First-principles data

When BiGe2SbTe5 in Cm is calculated with PET-OMat-S (machine-learned potential) (remark: without LO-TO splitting), the highest phonon wavenumber at q = 0 (without LO–TO splitting) is 168 cm⁻¹. We ran DFT (LDA) on Sb substituting for Mo in WMoSe4 in P-6m2 (under +2.4% of biaxial strain in the (0001) plane, 1 in 4) (remark: doubtful: it includes the strain energy of another functional's geometry) and found that its substitutional energy is 4.35 eV. Experimentally, Pd (fcc, Fm-3m) has a mean surface energy of 2.1 J/m². When the (111) surface of Pd in Fm-3m (20.1 Å film) is calculated with RPBE (remark: doubtful: it includes the strain energy of another functional's geometry), the surface formation energy is 1.08 J/m2. When the (11-20) surface of YCuOTe in P3m1 (4.0 Å film) is calculated with DFT-PBE, the conduction band minimum below the vacuum level is 2.48 eV. We ran vdW-DF-cx on CuGaI3Br in Cm (remark: doubtful: the cell and its end members may not have kept one structure) and found that its mixing energy relative to CuGaBr4 and CuGaI4 in the C2/m structure is 8.293 meV/atom. When Ga2LuO6Sc in P-3m1 is calculated with PW91, the hole eff. mass (directional harmonic avg.) is 1.169 m_0. When AsIn3PSb in Imm2 is calculated with DFT-r2SCAN (remark: doubtful: the gap is so narrow that the bands may be crossed or inverted), the theoretical band gap is 0.09 eV. When GaAl2As3 in P3m1 is calculated with DFT-PBEsol, the cell parameter a is 4.022 Å, the lattice parameter c is 9.844 Å, the density is 4.195 g/cm^3, the mean nearest-neighbor separation is 2.461 Å and the closest atom–atom distance is 2.459 Å. When Al2CoCu in Cmme is calculated with MACE-MPA-0 (machine-learned potential), the B_0 is 153 GPa. When the (110) surface plane of AlO4Ta in I41md (t_film = 4.6 Å) is calculated with DFT-PBEsol, the theoretical band gap is 3.94 eV. When a neutral Ta vacancy in TaNb2N3 in P-6m2 (24-atom cell, from the pure elements) is calculated with optB88-vdW (remark: doubtful: it includes the strain energy of another functional's geometry), the energy of formation is 3.85 eV. When the (001) surface plane of ordered Ge0.4Si0.6 in C2/m (H-capped slab of thickness 5.4 Å) is calculated with DFT-PBEsol, the IP is 5.29 eV.